With r²SCAN, we obtain for monoclinic Mo$_{4}$Bi$_{2}$BaO$_{16}$ (C2/c) a one-dimensional r.m.s. amplitude of vibration of barium atoms at 0 K of 0.042 angstrom, a one-dimensional r.m.s. amplitude of vibration of bismuth atoms at 0 K of 0.035 angstrom, a one-dimensional r.m.s. amplitude of vibration of molybdenum atoms at 0 K of 0.037 angstrom and a one-dimensional r.m.s. amplitude of vibration of oxygen atoms at 0 K of 0.064 angstrom.

Calculations on monoclinic MoTe$_{2}$O$_{7}$ (P2$_{1}$/c) (calculated at 300 K) with r²SCAN yield a κ$_{ph}$ ∥ a of 1.6 W m⁻¹ K⁻¹, a κ$_{ph}$ ∥ b of 1.3 W m⁻¹ K⁻¹ and a κ$_{L}$,c of 1.7 W m⁻¹ K⁻¹.

Calculations on VB4O7 (Cmcm) (at 300 K) with r2SCAN+U yield an a-axis lattice thermal conductivity of a single 100 nm grain of 14 W m⁻¹ K⁻¹, a phonon thermal conductivity in the b direction inside one 100 nm grain of 12 W m⁻¹ K⁻¹ and a phonon thermal conductivity in the c direction inside one 100 nm grain of 18 W m⁻¹ K⁻¹.

Calculations on orthorhombic barium magnesium fluoride (Cmc2$_{1}$) with r²SCAN yield a √⟨u_a²⟩ of F at 298 K of 0.110 angstrom, a u$_{rms}$(F) along b at 298 K of 0.125 angstrom and a F c-axis RMS displacement at 298 K of 0.114 angstrom.

With r²SCAN, we obtain for trigonal Be$_{2}$MgP$_{2}$ (P-3m1) a vibrational Helmholtz energy A$_{vib}$ at 50 K of 62 meV per atom, a vibrational Helmholtz energy A$_{vib}$ at 100 K of 61 meV per atom, a vibrational Helmholtz energy A$_{vib}$ at 200 K of 53 meV per atom, a vibrational Helmholtz energy A$_{vib}$ at 298 K of 38 meV per atom, a vibrational Helmholtz energy A$_{vib}$ at 600 K of -46 meV per atom and a vibrational Helmholtz energy A$_{vib}$ at 1000 K of -214 meV per atom.

With r²SCAN, we obtain for Hf5Al2C3 (R-3m) an average Hf vibrational frequency ω$_{av}$ of 151 cm^-1, an average Al vibrational frequency ω$_{av}$ of 206 cm^-1 and an average C vibrational frequency ω$_{av}$ of 584 cm^-1.

With r2SCAN+U, we obtain for monoclinic VAlCa$_{2}$O$_{5}$ (Cm) (calculated at 600 K) a κ$_{ph}$ ∥ a of 2.6 W m⁻¹ K⁻¹, a κ$_{ph}$ ∥ b of 2.1 W m⁻¹ K⁻¹ and a κ$_{L}$,c of 2.7 W m⁻¹ K⁻¹.

With r²SCAN, we obtain for BaNdInO4 (P21/c) (at 300 K) an upper cut-off frequency enclosing 50% of the integrated spectral thermal conductivity κ(ω) of 39 cm^-1 and an upper cut-off frequency enclosing 90% of the integrated spectral thermal conductivity κ(ω) of 205 cm^-1.